Simulation summary

Compound & Space group & Method & Result \\
\hline
Rb$_2$CuCr$_4$O$_{14}$·2H$_2$O & No. 2 & r2SCAN+U & site moments (Cu) 0.75 μB \\
FeNp2N3 & Immm & r2SCAN meta-GGA & formation energy -1.26 eV per atom \\
CsPaB2O6 & Pmn21 & r2SCAN meta-GGA & hole mass (along b) 0.67 m_e; hole mass (along c) 3.9 m_e; hole mass (along a) 14 m_e \\
As4 Pd3 Sr2 Zn1 & No. 115 & r2SCAN meta-GGA & interband ε2 (0.5 eV) 69; interband ε2 (0.75 eV) 42; interband ε2 (1 eV) 26; interband ε2 (1.25 eV) 23; interband ε2 (1.5 eV) 14; interband ε2 (2 eV) 7.1 \\
Mg1 O4 Sn1 Zn1 & No. 74 & r2SCAN shifted to the HSE06 gap & refractive index at 589 nm (along a) 1.86; refractive index at 589 nm (along b) 1.89; refractive index at 589 nm (along c) 1.90 \\
In1 Pd4 Zn8 & No. 25 & r2SCAN meta-GGA & mean Bader charge (Pd) -0.58 e; mean Bader charge (Zn) 0.25 e; mean Bader charge (In) 0.29 e \\
Ag1 Cs1 F2 & No. 63 & r2SCAN meta-GGA & volume 20.1 Å³ per atom \\
HfCoCuIn & F-43m & r2SCAN meta-GGA & electrons per atom (filled shells, In 5s) 1.1; band centre from the Fermi level (filled shells, In 5s) -7.05 eV; electrons per atom (filled shells, In 5p) 2.7; band centre from the Fermi level (filled shells, In 5p) -3.50 eV \\
KRaUO4 & I4mm & r2SCAN+U & electron mass (in the ab plane) 1.9 m_e; electron mass (along c) 50 m_e \\
Au1 Rh1 Se4 & No. 10 & r2SCAN meta-GGA & interband ε2 (3 eV) 13; interband ε2 (5 eV) 5.5 \\
Co1 Cu1 Sc2 & No. 123 & r2SCAN meta-GGA & field gradient Vzz (Sc) 0.80 ×10²¹ V/m²; field gradient's asymmetry (Sc) 0.18; quadrupole coupling size (Sc) 4.26 MHz; highest NQR line (Sc) 0.910 MHz; field gradient Vzz (Co) -2.54 ×10²¹ V/m²; field gradient's asymmetry (Co) 0.00 \\
Co1 Fe1 Ga1 Ni1 & No. 216 & r2SCAN meta-GGA & nearest neighbours (Co–Ga) 2.48 Å; nearest neighbours (Fe–Co) 2.48 Å; nearest neighbours (Fe–Ni) 2.48 Å \\